Simulation summary

formula  space group  case  functional  remark  electron effective mass m* [m₀]  measured
cubic TiO2  Fd-3m  -  r2SCAN  -  0.97  TiO2 (anatase, I41/amd): electron mass = 1 m_e (single crystal)
orthorhombic SiC3  Imm2  +3% uniaxial strain along [100]  PBE+D3(BJ)  doubtful  0.47  -